| formula | system | functional | remark | electric quadrupole interaction constant C_Q(⁶⁷Zn) [MHz] | asymmetry parameter η of the electric field gradient tensor |
|---|---|---|---|---|---|
| am-InGaZnO<sub>4</sub> | Zn atom (neighbours O at 1.93, 1.96 and 1.98 Å; H at 1.80 Å; nearest metal Zn at 2.71 Å; 1.8 Å from the defect) at an O vacancy holding one H (charge +1; as H on metal; the missing O was bonded to 1 In, 1 Ga and 2 Zn; nearest metals Zn at 2.1 Å, Ga at 2.1 Å, In at 2.1 Å, Zn at 2.3 Å and Zn at 3.3 Å) | HSE06 on r²SCAN geometries | such values missed their lab check; a learned potential made the glass | 23.3 | 0.34 |